Computed values

When RuCp2 adsorbed on chlorinated monoclinic HfO2(-111), with 2.3 terminal Cl and 6.9 bridging Cl per nm² (coverage 0.76 × 10¹⁴ cm⁻², molecular state) is calculated with RPA@PBEsol//r2SCAN+rVV10 (remark: not checked against measurements), the adsorption energy (negative if bound) is -0.42 eV. When adsorbed CH3F on a bare α-Al2O3 (0001) surface (coverage 0.73 × 10¹⁴ cm⁻², molecular state) is calculated with RPBE-D3//r2SCAN+rVV10 (remark: not checked against measurements), the adsorption energy (negative if bound) is -0.82 eV. When adsorbed SiHF3 on Co/Si-terminated CoSi(100) is calculated with RPBE//rev-vdW-DF2 (remark: the same calculation in rev-vdW-DF2 missed its lab check), the adsorption energy (negative if bound) is -0.60 eV and the formation energy (against HF(g), SiH4(g) and H2(g)) is -4.12 eV. When HNEt2 adsorbed on hydroxylated anatase TiO2(001), with 4.7 terminal OH per nm² (coverage 0.78 × 10¹⁴ cm⁻², molecular state) is calculated with r2SCAN+rVV10 (remark: not checked against measurements; the real surface's reconstruction is left out; at best metastable, as a reacted form is lower in r2SCAN+rVV10), the adsorption energy (negative if bound) is -1.17 eV. When adsorbed CH2CNH on the Si-terminated (011) facet of IrSi (axes chosen so that b < a < c) is calculated with r2SCAN+rVV10//rev-vdW-DF2 (remark: the same calculation in rev-vdW-DF2 missed its lab check), the adsorption energy (negative if bound) is -2.95 eV and the formation energy (against CH4(g), NH3(g) and H2(g)) is 1.82 eV. We ran r2SCAN+rVV10//rev-vdW-DF2 on atomic Br adsorbed on Al/Sc-terminated Al3Sc(111) precovered with 12.1 N per nm² (1.16 nm² cell) (remark: the same calculation in rev-vdW-DF2 missed its lab check on clean surfaces; the surface itself rearranges; the layer rearranges into a lower form than its reference; an adsorbed state may be short-lived; the layer has a lower arrangement that the search missed; may include a further rebuilding of the surface) and found that its adsorption energy (negative if bound) is -4.32 eV and its change in adsorption energy from the clean surface (positive if weaker) is -0.70 eV. When InMe3 adsorbed on Si(111), with one CH3 on each top Si atom (coverage 0.87 per nm², intact) is calculated with rev-vdW-DF2//r2SCAN+rVV10 (remark: not checked against measurements), the adsorption energy (negative if bound) is -0.41 eV. When CH3NCH2 adsorbed on Si-terminated NbSi2(10-12) is calculated with rev-vdW-DF2 (remark: this method missed its lab check), the adsorption energy (negative if bound) is -1.84 eV and the formation energy (against CH4(g), NH3(g) and H2(g)) is 1.26 eV. When CF3COOH adsorbed on non-crystalline SiO2 after drying, with strained, exposed Si atoms and 1.4 free OH per square nanometre (coverage 0.69 × 10¹⁴ cm⁻², molecular state) is calculated with HSE06-D3//r2SCAN+rVV10 (remark: the same calculation in r2SCAN+rVV10 missed its lab check; one small patch, and a learned potential made the glass; the surface is metastable, as it has a lower form; at best metastable, as a reacted form is lower in r2SCAN+rVV10), the adsorption energy (negative if bound) is -0.92 eV. We ran vdW-DF2 on 1,3-dimethylimidazol-2-ylidene adsorbed on TiN(111), with a full layer of NH in the places of the next N (coverage 1.08 × 10¹⁴ cm⁻², molecular state) (remark: not checked against measurements; an idealized termination) and found that its adsorption energy (negative if bound) is -0.56 eV. When SiHMe3 adsorbed on fluorinated monoclinic ZrO2(-111), with 18.0 F per nm² (coverage 0.75 per nm², intact) is calculated with RPBE-D3//r2SCAN+rVV10 (remark: not checked against measurements; the surface is metastable, as it has a lower form; a bond of the surface opens), the adsorption energy (negative if bound) is -0.68 eV. We ran rev-vdW-DF2 on CH4 adsorbed on Ir(111), with a quarter layer of O in fcc hollows (2×2) (coverage 0.98 per nm², intact) (remark: not checked against measurements) and found that its adsorption energy (negative if bound) is -0.21 eV. We ran RPBE-D3//r2SCAN+rVV10 on SiMe3Cl adsorbed on β-Si3N4(0001) with 6.0 OH and 6.0 NH per nm² (coverage 0.67 × 10¹⁴ cm⁻², molecular state) (remark: not checked against measurements; the surface is metastable, as it has a lower form) and found that its adsorption energy (negative if bound) is -0.41 eV. We ran optB88-vdW//rev-vdW-DF2 on H2 adsorbed on Mo(110) precovered with 2.7 N(CH3)2 per nm² (1.12 nm² cell) (remark: the same calculation in rev-vdW-DF2 missed its lab check on clean surfaces; an adsorbed state may be short-lived) and found that its adsorption energy (negative if bound) is -0.35 eV. We ran optB88-vdW//rev-vdW-DF2 on Ru(tmm)(CO)3 adsorbed on Al-terminated RuAl(100) precovered with 14.9 Al per nm² (1.61 nm² cell, tmm: trimethylenemethane) (remark: the same calculation in rev-vdW-DF2 missed its lab check on clean surfaces; the surface itself rearranges; an adsorbed state may be short-lived; the layer is metastable) and found that its adsorption energy (negative if bound) is -1.95 eV. When adsorbed AlHF2 on Al/Ir-terminated IrAl(110) is calculated with rev-vdW-DF2 (remark: this method missed its lab check; a bond is so stretched that an adsorbate may be little more than its pieces), the adsorption energy (negative if bound) is -3.04 eV and the formation energy (against Al(s), HF(g) and H2(g)) is -5.25 eV. We ran optB88-vdW//rev-vdW-DF2 on Al(EtCp)Cl2 adsorbed on Al/Co-terminated CoAl(110) (remark: the same calculation in rev-vdW-DF2 missed its lab check) and found that its adsorption energy (negative if bound) is -3.06 eV and its formation energy (against Al(s), CH4(g), HCl(g) and H2(g)) is 1.42 eV. When GaCl3 adsorbed on the amorphous InGaZnO4 surface carrying 6.9 OH per square nanometre (coverage 0.86 × 10¹⁴ cm⁻², molecular state) is calculated with RPBE-D3//r2SCAN+rVV10 (remark: not checked against measurements; one small patch, and a learned potential made the glass; counts from the monomer, though the vapour can be largely dimers; the surface is metastable, as it has a lower form; at best metastable, as a reacted form is lower in r2SCAN+rVV10), the adsorption energy (negative if bound) is -1.69 eV. We ran r2SCAN+rVV10 on acetone adsorbed on bare α-MoO3(010) (coverage 0.77 × 10¹⁴ cm⁻², molecular state) and found that its adsorption energy (negative if bound) is -0.56 eV. We ran r2SCAN+rVV10//rev-vdW-DF2 on Mo/N-terminated β-Mo2N(001) with adsorbed CH3Br (remark: the same calculation in rev-vdW-DF2 missed its lab check) and found that its adsorption energy (negative if bound) is -0.94 eV and its formation energy (against CH4(g), HBr(g) and H2(g)) is -0.09 eV. We ran HSE06-D3//r2SCAN+rVV10 on Hf(NEt2)4 adsorbed on 4H-SiC(0001), with one OH on each top Si atom (coverage 0.56 × 10¹⁴ cm⁻², molecular state) (remark: not checked against measurements; an idealized termination) and found that its adsorption energy (negative if bound) is -0.95 eV. When adsorbed SiF2 on bare Ru(0001) (coverage 0.99 × 10¹⁴ cm⁻², molecular state) is calculated with vdW-DF2 (remark: the same calculation in r2SCAN+rVV10 missed its lab check), the adsorption energy (negative if bound) is -1.97 eV. We ran vdW-DF2 on acetic acid on clean W(110) (coverage 0.88 × 10¹⁴ cm⁻², molecular state) (remark: the same calculation in r2SCAN+rVV10 missed its lab check; at best metastable, as a reacted form is lower in r2SCAN+rVV10) and found that its adsorption energy (negative if bound) is -1.26 eV. We ran RPBE-D3//r2SCAN+rVV10 on Hf(NMe2)4 adsorbed on bare monoclinic WO3(001) (coverage 0.92 × 10¹⁴ cm⁻², molecular state) (remark: not checked against measurements; the gap nearly closes, so it's sensitive to the cell and method) and found that its adsorption energy (negative if bound) is -1.18 eV. We ran r2SCAN+rVV10 on atomic O adsorbed on bare wurtzite ZnO(10-10) (coverage of 0.75 nm⁻²) (remark: not checked against measurements; a bond of the surface opens) and found that its adsorption energy (negative if bound) is -1.81 eV and its adsorption energy (against half a free O2 molecule) is 1.02 eV. We ran r2SCAN+rVV10 on ethyl mercaptan adsorbed on a bare Cu2O(111) surface (coverage 0.81 × 10¹⁴ cm⁻², molecular state) (remark: not checked against measurements; distant slab atoms move, so it may depend on the cell's size; the surface is metastable, as it has a lower form) and found that its adsorption energy (negative if bound) is -1.65 eV. We ran ωB97M-V//r2SCAN+rVV10 on PH3 adsorbed on AlN(0001), with NH2 on three in four of the top Al atoms and NH3 on the rest (coverage 1.00 per nm², intact) (remark: not checked against measurements; the slab has an unscreened polarization field) and found that its adsorption energy (negative if bound) is -0.24 eV. When Sn(NMe2)4 adsorbed on bare rutile SnO2(110) (coverage 0.78 per nm², intact) is calculated with RPBE-D3//r2SCAN+rVV10 (remark: not checked against measurements; depends on the slab's thickness), the adsorption energy (negative if bound) is -2.37 eV. We ran RPBE//rev-vdW-DF2 on H2O adsorbed on Al-terminated Al3Ta(110) (remark: the same calculation in rev-vdW-DF2 missed its lab check) and found that its adsorption energy (negative if bound) is -0.26 eV. We ran r2SCAN+rVV10 on platinum acetylacetonate, Pt(acac)2, on clean Cu(111) (coverage 0.67 × 10¹⁴ cm⁻², molecular state) (remark: this method missed its lab check) and found that its adsorption energy (negative if bound) is -2.08 eV.